| crystal | case | theory | remark | length of the breaking Ru-O bond in the transition state [Å] | ν‡ (magnitude of the imaginary frequency, fixed slab) [cm^-1] | net Bader charge on the adsorbate in the activated complex [e] | ΔE_ZPE‡ for the forward reaction [eV] |
|---|---|---|---|---|---|---|---|
| Ru(0001): RuO(acac)* -> RuO* + acac* | acac: acetylacetonate | rev-vdW-DF2 | close to its periodic image, so may depend on the cell's size; the barrier may be too low, as DFT didn't follow the whole path | 2.81 | 45 | -1.19 | -0.05 |